First-principles data

crystal	symmetry	functional	mean distance from the Ga site to its first shell of neighbours [Å]
AlGaO₃	Cm	PBE	1.950